In₅AlGa₂PAs₇ in Pm, -1.5% biaxial strain in the (100) plane
functional: PET-MAD-S 1.6 (machine-learned potential)
E(ε) − E(0): 4.317 meV atom⁻¹
mean in-plane stress σ∥ (positive = tensile): -1.824 GPa

Ga2InPAs2 in P3m1, +3% biaxial strain in the (0001) plane, other dimensions held
functional: PBEsol
E(ε) − E(0): 19.53 meV atom⁻¹
mean in-plane stress σ∥ (positive = tensile): 4.229 GPa

PtZn₇ in Fm-3m, +1.5% biaxial strain in the (110) plane
functional: vdW-DF3-opt2
remark: doubtful: the k-mesh, or the interpolation on it, may be too coarse
E(ε) − E(0): 1.668 meV atom⁻¹
mean in-plane stress σ∥ (positive = tensile): 2.372 GPa

InAl₃Sb₃As in P3m1, +1% biaxial strain in the (11-20) plane
functional: MS-B86bl
E(ε) − E(0): 1.791 meV atom⁻¹
mean in-plane stress σ∥ (positive = tensile): 1.022 GPa

PtNi in Pmmn, +1% uniaxial strain along [001]
functional: CHGNet 0.3.0 (machine-learned potential)
E(ε) − E(0): 0.326 meV atom⁻¹
σ (uniaxial, tension positive): 0.718 GPa

dicobalt germanide in Pnma, -0.8% uniaxial strain along [010]
functional: PET-OMat-S (machine-learned potential)
E(ε) − E(0): 0.519 meV atom⁻¹
σ (uniaxial, tension positive): -1.813 GPa

stannite copper cadmium tin selenide in I-42m, +4.5% shear strain between [100] and [001]
functional: PBEsol
E(ε) − E(0): 4.453 meV atom⁻¹
σ_shear: 1.329 GPa

Rb₂TaNbO₆ in Imm2, +1.12% shear strain between [010] and [100]
functional: r2SCAN
E(ε) − E(0): 0.573 meV atom⁻¹
σ_shear: 1.198 GPa

silicon(IV) oxide in Cc, +1.5% biaxial strain in the (001) plane, other dimensions held
functional: MACE-MPA-0 (machine-learned potential)
E(ε) − E(0): 1.627 meV atom⁻¹
mean in-plane stress σ∥ (positive = tensile): 1.083 GPa

copper(II) aluminate spinel, +0.5% uniaxial strain along [001]
functional: CHGNet 0.3.0 (machine-learned potential)
E(ε) − E(0): 0.066 meV atom⁻¹
σ (uniaxial, tension positive): 0.402 GPa

BaGa₄O₇ in Pmn2₁, +0.5% biaxial strain in the (001) plane
functional: SevenNet-l3i5 (machine-learned potential)
E(ε) − E(0): 0.207 meV atom⁻¹
mean in-plane stress σ∥ (positive = tensile): 0.443 GPa

PtHgF₆ in R-3, +0.8% uniaxial strain along [0001]
functional: SevenNet-0 (machine-learned potential)
E(ε) − E(0): 0.075 meV atom⁻¹
σ (uniaxial, tension positive): 0.205 GPa

MnCo2Ge in Fm-3m, -2% biaxial strain in the (111) plane
functional: HISS
remark: doubtful
E(ε) − E(0): 6.404 meV atom⁻¹
mean in-plane stress σ∥ (positive = tensile): -2.945 GPa

CoPtNi₂Si₄ in Pm, +1% uniaxial strain along [100]
functional: PBEsol
remark: doubtful
E(ε) − E(0): 0.711 meV atom⁻¹

Ru₂BiO₆ in P-31m, +1% biaxial strain in the (0001) plane
functional: r2SCAN
E(ε) − E(0): 1.681 meV atom⁻¹
mean in-plane stress σ∥ (positive = tensile): 2.257 GPa

iron monoaluminide in Pm-3m, +1.6% biaxial strain in the (111) plane
functional: EAM (force field)
E(ε) − E(0): 3.677 meV atom⁻¹
mean in-plane stress σ∥ (positive = tensile): 2.608 GPa

Mg₆SnSiNF in F-43m, -0.8% uniaxial strain along [111]
functional: PET-MAD-S 1.6 (machine-learned potential)
E(ε) − E(0): 0.381 meV atom⁻¹
σ (uniaxial, tension positive): -0.917 GPa

CrFePt₆ in P4/mmm, +1.6% biaxial strain in the (110) plane
functional: MACE-MPA-0 (machine-learned potential)
E(ε) − E(0): 6.965 meV atom⁻¹
mean in-plane stress σ∥ (positive = tensile): 4.430 GPa

In₅Te₆ in C2/m, -3% biaxial strain in the (010) plane
functional: PET-OMAD-S (machine-learned potential)
E(ε) − E(0): 11.39 meV atom⁻¹
mean in-plane stress σ∥ (positive = tensile): -2.099 GPa

In2GaAlP4 in R3m, +1.6% biaxial strain in the (0001) plane
functional: PET-OMAD-S (machine-learned potential)
E(ε) − E(0): 5.222 meV atom⁻¹
mean in-plane stress σ∥ (positive = tensile): 2.243 GPa

stannite Cu₂HgGeS₄ in I-42m, +2% biaxial strain in the (100) plane
functional: LDA
E(ε) − E(0): 3.958 meV atom⁻¹
mean in-plane stress σ∥ (positive = tensile): 1.664 GPa

CaBiSe₂Br in C2/m, +1.5% biaxial strain in the (001) plane, other dimensions held
functional: MACE-MPA-0+D3(BJ) (machine-learned potential)
E(ε) − E(0): 3.125 meV atom⁻¹
mean in-plane stress σ∥ (positive = tensile): 1.098 GPa

MoMnAs in P-43m, -0.75% uniaxial strain along [110]
functional: PET-OMat-S (machine-learned potential)
E(ε) − E(0): 0.409 meV atom⁻¹
σ (uniaxial, tension positive): -1.129 GPa

WRu3CoSi5 in P4mm, +2.4% biaxial strain in the (001) plane
functional: PET-OMat-S (machine-learned potential)
E(ε) − E(0): 17.92 meV atom⁻¹
mean in-plane stress σ∥ (positive = tensile): 9.258 GPa

MgCd₃Se₄ in C2/m, +3% uniaxial strain along [100]
functional: r2SCAN
E(ε) − E(0): 5.342 meV atom⁻¹
σ (uniaxial, tension positive): 2.666 GPa

Pt₂Ni₃Pb₄ in P3m1, -2.25% biaxial strain in the (0001) plane, other dimensions held
functional: SevenNet-0 (machine-learned potential)
E(ε) − E(0): 14.63 meV atom⁻¹
mean in-plane stress σ∥ (positive = tensile): -5.604 GPa

Nb₄Mo₂Co₇ in R3m, +2.4% biaxial strain in the (0001) plane
functional: MACE-MPA-0 (machine-learned potential)
E(ε) − E(0): 15.35 meV atom⁻¹
mean in-plane stress σ∥ (positive = tensile): 7.311 GPa

AgCuCdSiTe4 in I-4, +1.6% biaxial strain in the (001) plane, other dimensions held
functional: r2SCAN
E(ε) − E(0): 4.803 meV atom⁻¹
mean in-plane stress σ∥ (positive = tensile): 1.603 GPa

Ni₃CuAl₂ in P3m1, +2.4% biaxial strain in the (11-20) plane, other dimensions held
functional: r2SCAN
remark: doubtful
E(ε) − E(0): 15.74 meV atom⁻¹

BaYAgSe₃ in Cmcm, +2% biaxial strain in the (001) plane, other dimensions held
functional: MACE-MPA-0 (machine-learned potential)
E(ε) − E(0): 6.923 meV atom⁻¹
mean in-plane stress σ∥ (positive = tensile): 1.922 GPa

MgCd₃S₂Se₂ in R3m, +3% biaxial strain in the (0001) plane, other dimensions held
functional: PET-MAD-S 1.6 (machine-learned potential)
E(ε) − E(0): 18.07 meV atom⁻¹
mean in-plane stress σ∥ (positive = tensile): 4.306 GPa

BaSb₃ in P2₁/c, -3.6% biaxial strain in the (001) plane, other dimensions held
functional: PBEsol
E(ε) − E(0): 19.95 meV atom⁻¹
mean in-plane stress σ∥ (positive = tensile): -2.327 GPa